Calculated properties

Calculations on a C atom (bonded to H and 2 C; one of 5 alike) of intact adsorbed aniline on bare Al(111) (coverage 0.91 per nm²) with r2SCAN+rVV10 yield a length of the C–H bond of 1.08 Å, a length of the C–C bond of 1.39 Å and a height relative to the topmost heavy atom of the surface before adsorption of 3.7 Å. With r2SCAN+rVV10, we obtain for the etch step (*Si)2SiF2 → the surface without it + SiF2(g) (SiF2 leaving; once the site has reacted with 1 F2) on Si(111) covered by 1 ML F (one per top Si atom) (1.15 nm² cell) (remark: this method missed its lab check on barriers; a lower path may exist; an adsorbed atom starts beneath the surface) an activation barrier of 2.50 eV. With r2SCAN+rVV10, we obtain for B-doped m-HfO<sub>2</sub> (P21/c), 12.5 cat% B, with 3.12% compensating O vacancies (stress-free, one quasi-random Hf28B4O62 cell) (remark: not checked against measurements) a bulk modulus (Voigt–Reuss–Hill average) of 190 GPa and an isotropic aggregate shear modulus, (G<sub>V</sub> + G<sub>R</sub>)/2 of 88 GPa. With rev-vdW-DF2//r2SCAN+rVV10, we obtain for the reaction AlMe2(OiPr) → AlMe(OiPr)* + Me* (AlMe2(OiPr) = isopropoxodimethylaluminium) at a full inhibitor layer of butanethiol (bound by BuSH → C4H9S* + ½ H2; 6.1 per nm²), less one molecule per cell, on bare Cu(111) (1.48 nm² cell) (remark: not checked against measurements) an E<sub>TS</sub> − E(separated reactants) of 0.79 eV, an activation barrier relative to the adsorbed state of 1.38 eV, a transition-state energy difference between the inhibited and uninhibited surfaces (inhibited − uninhibited, each at its best site) of 1.53 eV and a ΔE, separated reactants → adsorbed products of -0.10 eV.